Ca6Sc2Cu5Au3 (space group I4mm)
functional: TM
electronic density of states near the Fermi level (within about 0.4 eV): 0.684 states/eV per atom

TaNb4Ge3 (space group I4/mcm)
functional: DFT (PBEsol)
heat of formation: -0.53 eV/atom

nickel aluminum oxide (space group I41/amd), substitutional Pd impurity at the Al site, 1 in 8
functional: PBEsol+U
electronic density of states near the Fermi level (within about 0.4 eV): 0.104 states/eV per atom
spin polarization P close to the Fermi level: -67.89 %
net μ_spin per cell: 6.99 μB
maximum spin magnetic moment on a single atom: 1.815 μB

calcium metagermanate wollastonite (space group P-1)
functional: r2SCAN+rVV10
calculated largest eigenvalue gap in the neighborhood of the Fermi level: 4.201 eV
calculated electronic gap between occupied and empty levels: 4.201 eV

Sc4Ag2MgCu (space group Amm2)
functional: SOGGA11
calculated bandgap energy: 0.00 eV

Mn2Ni4Zn3 (space group C2/m)
functional: DFT (PBEsol)
compression modulus: 165 GPa

aluminum nitride (space group P42/mnm), (110)-oriented surface, 9.4 Å film
functional: hybrid DFT (HSE06)
ionization potential: 6.34 eV
expt.: AlN (P63mc): ionisation energy 9.5 eV (air-exposed epitaxial film, unchanged after sputter and anneal, synchrotron ARUPS)

Sc2Zr3Zn2 (space group R3m), neutral Zr-on-Sc antisite defect (6-fold site), 28-atom cell, from the pure elements
functional: hybrid DFT (HSE06)
remark: doubtful: it includes the strain energy of another functional's geometry
E_form: 0.50 eV

GdRu2B2 (space group Fddd), (010)-oriented surface, 8.9 Å film
functional: LDA+U
electronic density of states near the Fermi level (within about 0.2 eV): 0.580 states/eV per atom
spin polarization P close to the Fermi level: 8.00 %
maximum spin magnetic moment on a single atom: 6.928 μB

Sc3NiPtCu3 (space group P-62c)
functional: DFT-LDA
calculated bandgap energy: 0.00 eV

ZrIrAs (space group Imm2)
functional: SevenNet-l3i5 (machine-learned potential)
heat of formation: -0.84 eV/atom

Sc8C3Se4O (space group R-3m), substitutional S impurity at the Se site (site 1 of 2), 1 in 8
functional: DFT-LDA
electronic density of states near the Fermi level (within about 0.4 eV): 0.287 states/eV per atom

Pt2Au (space group P-3m1), (0001)-oriented surface, 7.0 Å film
functional: r2SCAN+SOC
remark: doubtful
electronic density of states near the Fermi level (within about 0.2 eV): 1.023 states/eV per atom

BaLaTi2O5 (space group P4/mmm), substitutional K impurity at the Ba site, 1 in 4
functional: DFT (r2SCAN)
electronic density of states near the Fermi level (within about 0.4 eV): 0.355 states/eV per atom

Hf6CO2 (space group P-31m)
functional: SevenNet-0 (machine-learned potential)
mean atomic volume: 15.6 Å3/atom

RuCoNiAl3 (space group P4mm)
functional: hybrid DFT (HSE06)
electronic density of states near the Fermi level (within about 0.4 eV): 0.215 states/eV per atom

Y3Pd2In3 (space group P31m), neutral Y-on-In antisite defect, 24-atom cell
functional: OFR2
electronic density of states near the Fermi level (within about 0.4 eV): 0.591 states/eV per atom

NiZnAs (space group P4/nmm), (001)-oriented surface, 16.6 Å film
functional: PBEsol+DMFT
maximum dynamically screened moment of a d shell in the paramagnetic state: 0.083 μB
largest instantaneous d-electron local moment: 0.957 μB
quasiparticle mass enhancement: 1.224

CaSc2MoO6 (space group R3), substitutional N impurity at the O site (4-fold site), 1 in 24
functional: hybrid DFT (HSE06)
remark: doubtful
calculated largest eigenvalue gap in the neighborhood of the Fermi level: 1.954 eV

TiPd6Bi (space group P4/mmm), neutral Ti vacancy, 32-atom cell, from the pure elements
functional: hybrid DFT (HSE06)
remark: doubtful: it includes the strain energy of another functional's geometry
E_form: 3.19 eV

Zn4SiGe3O12 (space group R3)
functional: LC-ωPBE
remark: doubtful: it includes the strain energy of another functional's geometry
mixing energy relative to ZnGeO3 and ZnSiO3 in the R3c structure: 5.163 meV per atom

NiBiF5 (space group C2/c), substitutional O impurity at the F site (site 1 of 3), 1 in 20
functional: hybrid DFT (HSE06)
remark: not the ground state
calculated largest eigenvalue gap in the neighborhood of the Fermi level: 2.526 eV
calculated electronic gap between occupied and empty levels: 2.323 eV
net μ_spin per cell: 9 μB
maximum spin magnetic moment on a single atom: 1.855 μB

Mg2PbMnO6 (space group R3), substitutional Sb impurity at the Mg site (site 1 of 2), 1 in 8
functional: r2SCAN+rVV10
remark: doubtful: the moment doesn't fit the electron count, so bands are partly filled on this k-mesh
net μ_spin per cell: 12.77 μB
maximum spin magnetic moment on a single atom: 2.909 μB

Cd6SSe3Te2 (space group Pm), neutral Cd vacancy (site 5 of 6), 24-atom cell, from the pure elements
functional: hybrid DFT (HSE06)
remark: doubtful: it includes the strain energy of another functional's geometry
E_form: 4.06 eV

PdAgTl2Cl6 (space group Fm-3m), neutral Ag vacancy, 40-atom cell, from the pure elements
functional: hybrid DFT (HSE06)
remark: doubtful: it includes the strain energy of another functional's geometry
E_form: -0.10 eV

ordered Zr0.5Ti0.5SeTe (space group Pm), freestanding sheet, 1 layer
functional: DFT-LDA
calculated bandgap energy: 0.00 eV

Ni7Zn3 (space group C2/m), (010)-oriented surface, 3.6 Å film
functional: DFT (PBEsol)
electronic density of states near the Fermi level (within about 0.2 eV): 1.467 states/eV per atom
spin polarization P close to the Fermi level: -58.20 %
maximum spin magnetic moment on a single atom: 0.447 μB

Mo2RuNi (space group I4/mmm)
functional: DFT (PBEsol)
elastic modulus C13: 209.9 GPa
elastic modulus C33: 448.8 GPa
elastic modulus C44: 174.4 GPa
polycrystalline Poisson's ratio ν (Hill average): 0.298
isotropic aggregate VP: 6.554 km s⁻¹
transverse sound velocity vt of the polycrystalline aggregate: 3.513 km s⁻¹

Nb6RuAu (space group Pm-3), Ag substituting for Ru, 1 in 4
functional: DFT (r2SCAN)
electronic density of states near the Fermi level (within about 0.4 eV): 0.876 states/eV per atom

tin arsenide (space group P63/mmc)
functional: DFT (r2SCAN)
calculated bandgap energy: 0.00 eV

LaCuIn (space group P-62m), (10-10)-oriented surface, 12.9 Å film
functional: BEEF-vdW
remark: doubtful: it includes the strain energy of another functional's geometry
surface formation energy: 1.04 J/m^2

CrZn4Ir4 (space group Cm)
functional: MGGAC
electronic density of states near the Fermi level (within about 0.4 eV): 0.631 states/eV per atom
spin polarization P close to the Fermi level: 34.82 %
maximum spin magnetic moment on a single atom: 2.878 μB